Calculated properties

compound & case & functional & remark & result \\
\hline
H_i defect in amorphous In-Ga-Zn oxide, cation ratio In:Ga:Zn = 4:1:1 & mean of 5 sites, each with 2 In nearest neighbours & HSE06 & a learned potential made the glass; probably too shallow; leaves out levels buried in the valence band & filled Kohn-Sham level of H relative to the conduction band minimum (charge -1) -1.68 eV \\
isolated Ca⁰–Fe⁰ atom pair & collision: head-on, energy: CM frame, electronic state: lowest found & scalar-relativistic PBE0 & not checked against measurements & distance of closest approach (at 1000 eV) 0.4984 Å; distance of closest approach (at 3000 eV) 0.3329 Å \\